4H-SiC, point defect Ni<sub>Si</sub>, polytype 4H, Si h-site, defect charge -2, spin 2S = 2, no carrier-phonon scattering, orientational average / PBEsol (partly with r2SCAN force constants) + T-matrix and Boltzmann transport (remark: the same calculation in r2SCAN missed its lab check on dopants that give free carriers; the defect's scattering is probably a little low; leaves out scattering by the defect's spin or reorientation; rough, as it's largely extrapolated to long waves; from a small supercell, whose images affect the defect strongly; the force constants are rough; sensitive to a small gap between the defect's levels) / κ<sub>lat</sub>(300 K) at a defect concentration of 1×10²¹ cm⁻³: 15.3 W/m-K